formula  symmetry  functional  density-of-states mass of the electrons [mₑ]  electron mass in the lightest direction [mₑ]  electron mass in the heaviest direction [mₑ]  electrons' distance to the next band at their edge [eV]  density-of-states mass of the holes [mₑ]  hole mass in the lightest direction [mₑ]
Sr2GaHf2N5  P3m1  r2SCAN+rVV10  1.30  0.39  1.11  0.91  1.50  0.56
Sr3ZnSb2O9  P-3m1  r²SCAN  0.24  0.24  0.26  4.42  6.36  1.38